DFT results

formula	symmetry	functional	average distance d_avg from Mg to the 2 nearest atoms [Å]
AsKMgO3Zn3	Amm2, #38	PBE	1.939